Simulation summary

With DFT-HSE06, we obtain for ordered Sc₀.₂₅Ga₀.₇₅N (No. 221) a calculated direct gap Eg^dir of 1.32 eV.

Calculations on TlRhF6 (R-3) with DFT-r2SCAN yield a total magnetic moment per atom of 0.00 μ_B/atom.

With DFT-r2SCAN, we obtain for Gd3PbC (Pm-3m) an average volume per atom of 24.5 Å3/atom.

Calculations on RbMoO₂ (No. 166) with r²SCAN+U yield a total magnetic moment per atom of 0.00 μ_B/atom.

In experiments on AsI3 (R-3), the band gap is 2.54 eV (single crystal, linear extrapolation to 0 K). Calculations on AsI₃ (No. 148) with rev-vdW-DF2 yield a calculated E_gap of 1.93 eV.

Calculations on Sr6Mn3O11 (Immm) with r²SCAN+U yield a total magnetic moment per atom of 0.00 μ_B/atom.

Calculations on Sc(OH)F₂ (No. 26) with DFT-r2SCAN yield a total magnetic moment per atom of 0.00 μ_B/atom.

With PBEsol+DMFT at 600 K, paramagnetic, we obtain for RbCrCl₃ (No. 140) (double counting: following, kelvin: 600) a maximum persistent local magnetic moment along one axis in the paramagnetic state (DMFT) of 3.9 μB and a maximum DMFT instantaneous local moment √⟨m_z²⟩ of 3.99 μB.

With DFT-r2SCAN, we obtain for Ti5SiAs2 (Fmmm) a density ρ of 5.57 g/cc, a decomposition energy (negative if stable) of 23 meV atom⁻¹, an atomisation energy per atom of 5.15 eV per atom and an electronic density of states at the Fermi level N(EF) of 0.62 per eV per atom.

With DFT-r2SCAN, we obtain for Li₂MnFe₂O₅ (No. 5) an E_f of -1.91 eV per atom.

With DFT-HSE06, we obtain for CsTaSe₃ (No. 62) a calculated E_gap of 1.01 eV.

Calculations on ordered Sn₀.₆Ge₀.₄O₂ (No. 14) with DFT-r2SCAN yield an average volume per atom of 10.8 Å3/atom.

Calculations on NbPt₃ (No. 59) with DFT-r2SCAN yield a bulk elastic modulus of 271 GPa.

Calculations on PdPtS2 (Pmmm) with r²SCAN+rVV10 yield an E_f of -0.48 eV per atom.

With r²SCAN+rVV10, we obtain for PbSnO₂ (No. 51) a density ρ of 7.93 g/cc, a decomposition energy (negative if stable) of 99 meV atom⁻¹ and an atomisation energy per atom of 4.43 eV per atom.

Calculations on Mg₇Co₃O₉ (No. 123) with DFT-r2SCAN yield a density ρ of 4.55 g/cc, an atomisation energy per atom of 5.09 eV per atom and an electronic density of states at the Fermi level N(EF) of 0.181 per eV per atom.

With DFT-r2SCAN, we obtain for Ca₄Fe₃O₉ (No. 8) a max. atomic moment of 3.62 μB, a magnetisation μ0M of 0.00 T, a magnitude of the spin polarisation of the Fermi-level density of states of 10 % and an energy of the lowest non-ferromagnetic order relative to the ferromagnetic state of -91 meV per magnetic atom.

Calculations on K₂TiO₃ (No. 63) with DD-r²SCANH yield a DD-r²SCANH direct–fundamental gap difference Eg,dir − Eg of 0.00 eV.

Calculations on Gd2Ag2Cd (P4/mbm) with DFT-r2SCAN yield a density ρ of 8.73 g/cc, a decomposition energy (negative if stable) of 19 meV atom⁻¹, an atomisation energy per atom of 3.25 eV per atom and an electronic density of states at the Fermi level N(EF) of 0.78 per eV per atom.

With DFT-PBE, we obtain for CuZnPS₄ (No. 82) a calculated E_gap of 1.79 eV.

With DFT-r2SCAN, we obtain for UVN₃ (No. 62) an E_f of -1.34 eV per atom.

With AFQMC on the volume (with the RPA's size correction and r²SCAN+rVV10's curve), we obtain for K₂NaAlAs₂ (No. 72) a volume from auxiliary-field quantum Monte Carlo of 26.95 Å3/atom and a bulk modulus K calculated with AFQMC of 26 GPa.

Calculations on HgTa₂O₆ (No. 162) with DFT-HSE06 yield a total magnetic moment per atom of 0.00 μ_B/atom.

With DFT-r2SCAN, we obtain for KNiVO4 (Pna21) an average volume per atom of 15.0 Å3/atom.

Calculations on Ca₃SiN₃ (No. 148) with DFT-r2SCAN yield a G of 61 GPa and an E-modulus of 151 GPa.

Calculations on Pb2ThO4 (P4/nmm) with r²SCAN+rVV10 yield a total magnetic moment per atom of 0.00 μ_B/atom.

With r²SCAN+U, we obtain for Cs₂VCl₅ (No. 123) a max. atomic moment of 1.76 μB, a magnetisation μ0M of 0.00 T and an energy of the lowest non-ferromagnetic order relative to the ferromagnetic state of -8 meV per magnetic atom.

With DFT-HSE06, we obtain for CsRb₂As (No. 225) a calculated direct gap Eg^dir of 1.45 eV.

When AgSbS2 (C2/c) is measured, the band gap is 1.7 eV (miargyrite). With DFT-HSE06, we obtain for α-AgSbS₂ (No. 15) a calculated E_gap of 2.00 eV.

With r²SCAN+D4, we obtain for (CO2)(C3N3Cl3) (Imm2) a total magnetic moment per atom of 0.00 μ_B/atom.

Calculations on NaAlTe2 (I-42d) with r²SCAN+rVV10 yield a density ρ of 3.84 g/cc, a decomposition energy (negative if stable) of 8 meV atom⁻¹ and an atomisation energy per atom of 3.27 eV per atom.

Calculations on LiInS₂ (No. 6) with DFT-r2SCAN (remark: the crystal is unstable) yield an energy release (−ΔE) on reactive uptake of O₂ of 4.71 eV per molecule.